First-principles data

According to DFT (r2SCAN), HfIrAs in No. 62 has a magnetization M of 0.00 μ_B/atom.
According to PET-OMat, by classical dynamics, Sr53Sn27 in No. 216 (element: Sr, temperature: 1000, vacancies: 0) has a log10 D*(Sr) at 1000 K (value or upper limit, perfect crystal, universal-potential MD) of -6.39 cm²/s and an Arrhenius activation energy of Sr diffusivity in the defect-free lattice from MD with a universal interatomic potential of 0.95 eV.
According to DFT (r2SCAN), the (113) surface of Ca2MgPd13Si2 in P4/mmm has a vacuum work function of 4.20 eV.
At the r2SCAN+rVV10 level, YThN2 in No. 166 shows an atomic volume of 15.9 A^3/atom.
According to r2SCAN+rVV10, Cd4ZnBe3S8 in No. 1 has a K0 of 77 GPa.
According to r2SCANh, ZnIn2SnSb4 in No. 121 has an E_f of -0.20 eV/atom.
At the DFT (r2SCAN) level, NaTa7Nb2W4Se2 in No. 123 shows a mass density of 13.90 g/cc, an energy relative to the most stable decomposition products of 66 meV per atom, an atomization energy per atom of 6.95 eV/atom and a density of states at the Fermi level of 0.66 per eV per atom.
According to DFT (r2SCAN), Y2Pd6B in No. 166 has an atomic volume of 16.2 A^3/atom.